Simulation summary

Zn substituting for Bi in Sr2Bi2O5 [P21/c] (1 in 8) was studied in PET-MAD-S 1.6 (machine-learned potential), where its energy of substitution equals 0.93 eV.

Within OFR2, substitutional Si in Pd [No. 225] (1-in-27 replacement) (remark: doubtful: it includes the strain energy of another functional's geometry) is found to have an energy of substitution of -1.86 eV.

Within BEEF-vdW, Cu replacing Ag (site 1 of 2) in Ag2HgBr2I2 [No. 5] (1-in-10 replacement) (remark: doubtful: it includes the strain energy of another functional's geometry) is found to have an energy of substitution of 0.24 eV.

Ga replacing Al (next to 2 P and 2 Sb) in Al3PAsSb [No. 20] (1-in-12 replacement) was studied in DFT-PBEsol, where its energy of substitution equals 0.18 eV.

Se replacing Te in LaBiTe [No. 129] (1-in-8 replacement) was studied in DFT-HSE06 (remark: doubtful: it includes the strain energy of another functional's geometry), where its energy of substitution equals -0.47 eV.

Within DFT-r2SCAN, Sn substituting for Ge (12-fold site) in Ta8Ge5 [R-3m] (1 in 10) is found to have an energy of substitution of 1.26 eV.

Zn replacing Bi (site 2 of 2) in Ge2Bi2Te5 [No. 160] (1-in-8 replacement) was studied in rVV10, where its energy of substitution equals -0.06 eV.

Within MACE-MPA-0 (machine-learned potential), Al replacing Pt in L1₂-ordered Pt3Ag (1-in-24 replacement) is found to have an energy of substitution of -2.25 eV.

Y replacing La in La2Pt6PdB [No. 166] (1-in-8 replacement) was studied in r2SCAN+SOC (remark: doubtful: it includes the strain energy of another functional's geometry), where its energy of substitution equals 0.18 eV.

Se replacing S (site 1 of 2) in CdS [No. 59] (1-in-12 replacement) was studied in DFT (LDA) (remark: doubtful: it includes the strain energy of another functional's geometry), where its energy of substitution equals 0.32 eV.

Pb replacing Ga (site 1 of 5) in In3Ga5Sb8 [No. 156] (1-in-15 replacement) was studied in GAM (remark: doubtful), where its energy of substitution equals 0.75 eV.

Ir replacing Cu in L12 AuCu3 (1-in-24 replacement) was studied in MACE-MPA-0 (machine-learned potential), where its energy of substitution equals 0.81 eV.

Sn substituting for P in GaBPSb [P3m1] (1 in 9) was studied in DFT-PBEsol (remark: doubtful), where its energy of substitution equals 1.94 eV.

Re replacing Cu in Ba2CuO3 [No. 71] (1-in-5 replacement) was studied in BEEF-vdW (remark: doubtful: it includes the strain energy of another functional's geometry), where its energy of substitution equals -0.80 eV.

Hf replacing Zr in Zr6GaBi [No. 200] (1-in-24 replacement) was studied in DFT-r2SCAN, where its energy of substitution equals 0.24 eV.

B replacing Si (site 4 of 6) in Si6Ge5Sn [No. 6] (1-in-24 replacement) was studied in r2SCAN+SOC (remark: doubtful: it includes the strain energy of another functional's geometry), where its energy of substitution equals 0.84 eV.

Na replacing Ca in CaScNi2Al4 [No. 38] (1-in-4 replacement) was studied in DFT-r2SCAN, where its energy of substitution equals 1.24 eV.

Within DFT-r2SCAN, Sc substituting for Ti in TiGa6 [P63/mmc] (1 in 6) is found to have an energy of substitution of -0.38 eV.

Within r2SCAN+SOC, Ga replacing Si in HfPtSi [No. 62] (1-in-8 replacement) is found to have an energy of substitution of 0.65 eV.

Within SevenNet-l3i5 (machine-learned potential), Ni replacing Ru in YRuIrB2 [No. 119] (1-in-5 replacement) is found to have an energy of substitution of 0.12 eV.

Ti replacing Mn (site 1 of 2) in Mn3Co4Si [No. 139] (1-in-12 replacement) was studied in vdW-DF2 (remark: doubtful: it includes the strain energy of another functional's geometry), where its energy of substitution equals -1.06 eV.

In replacing Si (site 3 of 3) in Y2Ir3Si5 [No. 15] (1-in-20 replacement) was studied in SevenNet-0 (machine-learned potential), where its energy of substitution equals 1.64 eV.

S substituting for C (site 3 of 3) in TaNb5C6 [P-3m1] (1 in 24) was studied in DFT-HSE06 (remark: doubtful: it includes the strain energy of another functional's geometry), where its energy of substitution equals 0.49 eV.

Ga substituting for Zn in Zn3N2 [Ia-3] (1 in 24) was studied in vdW-DF-cx (remark: doubtful: it includes the strain energy of another functional's geometry), where its energy of substitution equals 0.04 eV.

Within PET-OMAD-S (machine-learned potential), Ti substituting for Rh in CuRh2Se4 [I41/amd] (1 in 8) is found to have an energy of substitution of -2.36 eV.

Within DFT-HSE06, As replacing Ga in Mo2Ga2C [No. 194] (1-in-16 replacement) (remark: doubtful) is found to have an energy of substitution of -0.14 eV.

Se replacing As in InGa5P4As2 [No. 21] (1-in-4 replacement) was studied in DFT (LDA) (remark: doubtful: it includes the strain energy of another functional's geometry), where its energy of substitution equals 0.38 eV.

Be substituting for Ga (site 2 of 3) in InGa2As3 [Pmm2] (1 in 8) was studied in DFT (LDA) (remark: doubtful: it includes the strain energy of another functional's geometry), where its energy of substitution equals 0.65 eV.

Within DFT-PBEsol, Tl replacing Hg in Hg3AsS4Br [No. 186] (1-in-12 replacement) is found to have an energy of substitution of 0.42 eV.

Bi substituting for Tl in TlTe [C2/c] (1 in 16) was studied in DFT (LDA) (remark: doubtful: it includes the strain energy of another functional's geometry), where its energy of substitution equals 0.64 eV.

S replacing O (5-fold site) in Sr3V2O8 [No. 166] (1-in-32 replacement) was studied in r2SCAN+D3(BJ)-ATM, where its energy of substitution equals 3.11 eV.

Within SCAN, Se replacing Pb in pyrite-type PbO2 (1-in-8 replacement) is found to have an energy of substitution of 1.65 eV.